formula, case, functional, remark, result
the reaction Mo((CH3)3CN)Cl* → MoCl* + (CH3)3CN* on Mo(110), -, r²SCAN+rVV10//rev-vdW-DF2, this method puts whole depositions too far uphill, "surface reaction energy ΔE, each adsorbate in its own cell -0.04 eV"
bare Ru(0001) slab, "reaction RuO4 → RuO3* + O* at a full inhibitor layer of bis(dimethylamino)dimethylsilane (bound by SiMe2(NMe2)2 → SiC6H17N2* + ½ H2; 1.9 per nm²), cell footprint 1.57 nm²", rev-vdW-DF2//r²SCAN+rVV10, "not checked against measurements; other bonds change too; the inhibitors move aside, over an unknown barrier", "reaction energy before product desorption, relative to the separated reactants -5.01 eV"
TiN(100) (clean surface), "reaction WF6 → WF5* + F* at a full inhibitor layer of aniline (bound by aniline → C6H6N* + ½ H2; 4.5 per nm²), cell footprint 1.78 nm²", r²SCAN+rVV10, not checked against measurements; other bonds change too, "reaction energy before product desorption, relative to the separated reactants -2.00 eV"
scission of surface-bound CCHCHCHCCHO into surface-bound CCHCHCHC and HCO on Ir(211), -, rev-vdW-DF2, not checked against measurements, "surface reaction energy ΔE, each adsorbate in its own cell -0.65 eV"
bare Co(0001) slab, "reaction Ru(tmm)(CO)3 → Ru(tmm)(CO)2* + CO* (Ru(tmm)(CO)3 = tricarbonyl(trimethylenemethane)ruthenium) at a full inhibitor layer of acetic acid (bound by AcOH → C2H3O2* + ½ H2; 6.8 per nm²), less one molecule per cell,, cell footprint 1.47 nm²", rev-vdW-DF2//r²SCAN+rVV10, "not checked against measurements; a spectator ligand has slipped on or left its metal; other bonds change too; the inhibitors move aside, over an unknown barrier", "reaction energy before product desorption, relative to the separated reactants 0.85 eV"
amorphous SiO₂ surface with an OH density of 4.1 nm⁻², "reaction O-H* + RuCp2 → O-Ru(C5H5)* + CpH (RuCp2 = bis(cyclopentadienyl)ruthenium) at a full inhibitor layer of acetic acid (bound by AcOH + OH* → C2H3O2* + H2O; 3.4 per nm²), cell footprint 1.45 nm²", rev-vdW-DF2//r²SCAN+rVV10, not checked against measurements; one patch of a glass that a learned potential made; the separated products may be too high; the slab has a lower form, reaction energy from the separated reactants to the separated products 2.18 eV
the reaction CH2CHCHCHO* → CH2CHCHCO* + H* on Rh(211), -, optB88-vdW//rev-vdW-DF2, not checked against measurements, "surface reaction energy ΔE, each adsorbate in its own cell 0.22 eV"
the reaction SiBr2Cl2* → SiBrCl2* + Br* on Si-terminated C49-TiSi2(021) (axes a < c < b), -, optB88-vdW//rev-vdW-DF2, not checked against measurements, "surface reaction energy ΔE, each adsorbate in its own cell -1.29 eV"
"detachment of CH₃C(O)CHC(CH₂)O from the Cu adatom of Cu(CH₃C(O)CHC(CH₂)O)* on Cu(111), with CH₃C(O)CHC(CH₂)O remaining on the surface", -, rev-vdW-DF2, this method puts whole depositions too far uphill, "surface reaction energy ΔE, each adsorbate in its own cell 0.41 eV"
amorphous HfO₂ surface with an OH density of 6.7 nm⁻², "reaction [C4H10O3P]H* + Hf(NEtMe)4 → [C4H10O3P]Hf(NEtMe)3* + HNEtMe (Hf(NEtMe)4 = tetrakis(ethylmethylamido)hafnium) at a full inhibitor layer of butylphosphonic acid (bound by BuPO3H2 + OH* → PC4H10O3* + H2O; 3.3 per nm²), cell footprint 1.19 nm²", r²SCAN+rVV10, not checked against measurements; one patch of a glass that a learned potential made, "reaction energy before product desorption, relative to the separated reactants -1.43 eV; reaction energy from the separated reactants to the separated products -0.88 eV"
the reaction AlH(CH3)2Br* + TiBr3* → Ti(CH3)Br3* + AlH(CH3)Br* on Al-terminated γ-TiAl(110), -, rev-vdW-DF2, this method puts whole depositions too far uphill; a bond is so stretched that an adsorbate may be little more than its pieces, "surface reaction energy ΔE, each adsorbate in its own cell -0.32 eV"
H-elimination step cyclo[CH(SiH₃)CHCHCHCH]* → cyclo[CH(SiH₂)CHCHCHCH]* + H* on a CoSi(100) slab with Co/Si termination, -, rev-vdW-DF2, not checked against measurements, "surface reaction energy ΔE, each adsorbate in its own cell -0.72 eV"
a-Si₃N₄ with 4.3 NH₂/nm² and 4.3 NH/nm², "reaction [C5H7O2]* + Ru(cymene)(chd) → [C5H7O2]Ru(cymene)* + chd (Ru(cymene)(chd) = (1,3-cyclohexadiene)(p-cymene)ruthenium) at a full inhibitor layer of acetylacetone (enol) (bound by Hacac + NH2* → C5H7O2* + NH3; 3.4 per nm²), cell footprint 1.16 nm²", optB88-vdW//r²SCAN+rVV10, not checked against measurements; its edge-sharing tetrahedra may be unusually reactive; one patch of a glass that a learned potential made; the slab has a lower form, reaction energy from the separated reactants to the separated products 1.93 eV
Si(100)-(2×1):Cl with one Cl per dimer atom, "reaction PH3 → PH2* + H* (opening one of the surface's Si-Si bonds), cell footprint 1.18 nm²", HSE06-D3(BJ)//r²SCAN+rVV10, not checked against measurements, "reaction energy before product desorption, relative to the separated reactants 0.30 eV"